Simulation summary

| crystal | symmetry | system | functional | formation energy [eV per atom] |
|---|---|---|---|---|
| TeAsBr | C2/m | - | rev-vdW-DF2 | -0.34 |
| Pb4SSeTe2 | Imma | ordered Imma structure with 46% unlike-atom pairs | r2SCAN | -0.58 |